DFT results

## wurtzite ZnO [P63mc], interstitial Cr, in the growth that favours it most, with chemical potentials relative to the elements of -1.46 eV for Cr
r2SCAN with HSE06 band edges results
remark: a lower state may be missing; an unsure finite-size correction; not checked against measurements
formation energy with Fermi level at valence band top (charge +5): -1.76 eV
formation energy with Fermi level at valence band top (charge +4): -2.48 eV
formation energy with Fermi level at valence band top (charge +3): -2.51 eV
formation energy with Fermi level in mid gap: 1.31 eV

## untwisted double-layer MoS2 with staggered AbA BcB stacking order, stacking order: bottom → top, anions: uppercase, applied field: D/ε0 out of plane, positive direction: up, geometry: fixed
LDA results
remark: not checked against measurements
calculated band gap at 2 V/nm: 1.124 eV

## otherwise bare Al0.25Ga0.75N(10-10), reaction H* + H* → H2(g) (recombinative desorption) at two bonded surface atoms (Ga-H and N-H), lateral cell area of 1.29 nm²
r2SCAN+rVV10 results
remark: one random arrangement of the alloy
Bader charge of the reacting Ga atom at the transition state: 1.64 e
Bader charge of the reacting N atom at the transition state: -1.84 e

## the aqueous cleavage of the Si-O bond of Si(OH)F2-OSi(OH)3 (a cluster model of SiO2) by acid hydrolysis with H3O⁺, 3 further explicit waters, etchant at 1 mol/L, associative path
r2SCAN-D4/SMD//B3LYP-D4 results
remark: this method missed its lab check; the change with temperature is unreliable; probably too high, as the hydronium must stay beside the bond
log10 of the Eyring rate per bond in s⁻¹ (80 °C, 1 mol/L of etchant): 1.5
log10 of the Eyring rate per bond in s⁻¹ (160 °C, 1 mol/L of etchant): 1.5

## model ruthenium native oxide, disordered RuO2 on Ru(0001), OH density 3.8 per nm², reaction O-H* + Hf(NMe2)4 → O-Hf(NMe2)3* + HNMe2 (Hf(NMe2)4 = tetrakis(dimethylamido)hafnium) at a full inhibitor layer of acetic acid (bound by AcOH + OH* → C2H3O2* + H2O; 3.8 per nm²), less one molecule per cell,, cell footprint 1.57 nm², gas pressure set to 10 Pa
transition-state theory on rev-vdW-DF2//r2SCAN+rVV10 results
remark: not checked against measurements; from a constrained structure, not a true saddle; its electronic state is in doubt; one patch of a glass that a learned potential made; other bonds change too; the reference layer relaxed to a lower form; with estimated vibrations
log10 of the reverse rate constant in s⁻¹ (250 °C): 12.5
log10 of the reaction probability per collision (250 °C): 0.0

## clean Si(001)-2×1, with one As atom just under the site, reaction SiH3CH3(g) → SiH2CH3* + H* (dissociative adsorption) at the two atoms of one dimer (bare Si and bare Si), 2.36 nm² cell
transition-state theory on rev-vdW-DF2//r2SCAN+rVV10 results
remark: r2SCAN+rVV10 missed its lab check on barriers; its electronic state is in doubt
log10 of the rate constant of crossing the barrier in s⁻¹ (from the adsorbed state, 400 °C): 9.2
log10 of the rate constant of crossing the barrier in s⁻¹ (from the adsorbed state, 600 °C): 9.9
log10 of the rate constant of crossing the barrier in s⁻¹ (from the adsorbed state, 800 °C): 10.3
log10 of the rate constant of crossing the barrier in s⁻¹ (from the adsorbed state, 1000 °C): 10.6

## 3C-SiC [F-43m], aluminum substituting for carbon (Al_{C}), charge state +3, 2 unpaired electrons, off-site Al resembling a vacancy-interstitial pair, free-carrier scattering neglected, defect concentration 1 × 10²⁰ cm⁻³
PBEsol (partly with r2SCAN force constants) + T-matrix and Boltzmann transport results
remark: the same calculation in r2SCAN missed its lab check on dopants that give free carriers; leaves out scattering by the defect's spin or reorientation; may not be converged in the phonon mesh; from a small supercell, whose images affect the defect strongly
lattice thermal conductivity at 300 K (with only the defect's mass change): 411 W/(m K)

## cuprite (Cu2O), cadmium substituting for copper (Cd_{Cu})
G0W0 from r2SCAN + r2SCAN relaxation energies results
remark: spin-orbit coupling matters here, and is left out; a doubtful quasiparticle; not converged with the cell's size; not checked against measurements
transition level above valence band (0/-1): 1.54 eV

## α-quartz SiO2, sulfur substituting for oxygen (S_{O}), minimum-energy configuration at every charge state
HSE06 results
remark: not checked against measurements
relaxation volume (charge 0): 20.0 Å³
slope of the formation energy with tensile biaxial strain in the (001) plane (charge 0): -78 meV/%
slope of the formation energy with tensile strain under uniaxial stress along [100] (charge 0, minimum over orientations): -57 meV/%
slope of the formation energy with tensile strain under uniaxial stress along [100] (charge 0, maximum over orientations): -24 meV/%

## thermal AB-cycle ALD of MoSi2 (A = MoCl5, B = Si3H8) on Si-terminated tetragonal MoSi2(112), doses: 10 Pa for 2 s then 100 Pa for 10 s, with 5 s purges
a mean-field microkinetic model on r2SCAN+rVV10//rev-vdW-DF2 (worse than guessing on published processes) results
remark: this model missed its lab check; some by-products' volatility is assumed; saturation is unsure, as dense layers rebuild the surface; no growth of MoSi2, with solid MoCl2 favoured; that may be false, as this functional puts deposition too far uphill; not yet steady
net Mo growth per cycle (200 °C): -0.039 atoms/nm²
net Si growth per cycle (200 °C): -0.10 atoms/nm²

## initially bare rutile TiO2(110) surface at HCl coverage of 3.5 nm⁻², A = 1.15 nm² per surface cell
r2SCAN+rVV10 results
remark: a rebuilt layer, which a real surface needn't reach; sensitive to the slab's thickness
number of broken back bonds in the cell: 3

## gas-phase dissociative ionization e⁻ + WO(OMe) → W(OMe)⁺ + O + 2 e⁻
B2GP-PLYP-D3(BJ)//ωB97X-D3(BJ) results
remark: not checked against measurements
thermochemical threshold energy at 0 K: 14.84 eV

## InP [F-43m], γ-line for a rigid shift of 1/6[11-2] on the (111) plane, glide set, n = 2×10²⁰ cm⁻³
r2SCAN results
remark: not checked against measurements
unstable stacking fault energy (relaxed only along the normal): 1104 mJ/m²
fraction of the slip at the energy's maximum (relaxed only along the normal): 0.5
greatest restoring stress (relaxed only along the normal): 14.95 GPa
fault energy after the whole slip (relaxed only along the normal): 22.5 mJ/m²

## hydroxylated monoclinic ZrO2(-111) surface (4.5 bridging OH/nm²), C atom (in C5H9O2; bonded to 4 C) of reacted tBuCOOH (split into C5H9O2 (on Zr) and H (on O)), at a coverage of 0.75/nm²
r2SCAN on r2SCAN+rVV10 geometries results
remark: other products may be lower
Bader charge of C (ground state): 0.10 e
Bader charge of C (with the core hole, counting its charge): -1.01 e
adsorbate's gain of Bader electrons with the core hole (which overstates the charge transfer): 0.12

## clean In0.5Ga0.5As(001)-β2(2×4), reaction 2 As (top layer) → As2(g) + a dimer vacancy (desorption of a group V dimer) at the two atoms of one dimer (bare As and bare As), the dimer is a top one, 2.75 nm² cell
r2SCAN+rVV10 results
remark: not checked against measurements; for the first to leave a perfect terrace; one random arrangement of the alloy
reaction energy (to the separated products): 3.32 eV

## porous low-k organosilicate glass (SiCOH) with two methyl groups per three Si atoms (simulated as Si27C18O45H54), reaction Si-CH3 + HCl → Si-Cl + CH4 of one molecule with one Si-CH3 bond, one typical bond, r = 1.84 Å, θ(Si–C–X) = 111°/111°/112°, nearest neighbors of attacked Si: 3 O and 1 C, of leaving C: 3 H and 1 Si
r2SCAN+rVV10 results
remark: not checked against measurements; the glass is a bond-switching model
energy of the molecule beside the bond before it reacts (relative to the free gas and the empty glass): -0.33 eV